{"compound": "L12 AuAg3", "space_group": "Pm-3m", "method": "EAM (force field)", "lowest zone-center optical phonon frequency (negative if imaginary) [1/cm]": 98.61}